{"compound": "hcp Hf", "space_group": "No. 194", "system": "(0001) surface, d_slab = 15.0 Å", "method": "LDA", "DOS within ~0.2 eV of EF [states/eV per atom]": 1.051}
{"compound": "MgCd5Te6", "space_group": "No. 115", "system": "neutral cadmium monovacancy (V_Cd) (site 2 of 3), 24-atom cell, chemical potentials of the pure elements", "method": "r2SCAN+D3(BJ)", "defect formation enthalpy ΔHf [eV]": 3.04}
{"compound": "Fe3Ir", "space_group": "R-3m", "system": "(0001) surface, 5.1 Å film", "method": "LDA", "DOS within ~0.2 eV of EF [states/eV per atom]": 1.237, "spin polarisation of the electronic states near the Fermi level [%]": 0.29, "highest spin magnetic moment among all atomic sites [Bohr magnetons]": 2.608}
{"compound": "Ge6SnSe8", "space_group": "No. 148", "system": "sheet, 2 ML", "method": "r2SCAN", "computed Eg [eV]": 0.79}
{"compound": "Ag2In2GeO6", "space_group": "No. 12", "method": "HSE06", "computed Eg [eV]": 1.96}
{"compound": "Sc2Se3", "space_group": "No. 164", "system": "sheet, 1-layer slab", "method": "HSE06+D3", "E_vac − E_VBM [eV]": 6.98}
{"compound": "InSb2Se4", "space_group": "No. 12", "method": "LDA", "DOS within ~0.4 eV of EF [states/eV per atom]": 0.376}
{"compound": "Ga4N3As", "space_group": "No. 8", "system": "(010) surface, d_slab = 6.7 Å", "method": "HSE06", "remark": "doubtful: it includes the strain energy of another functional's geometry", "surface energy [J m-2]": 0.54}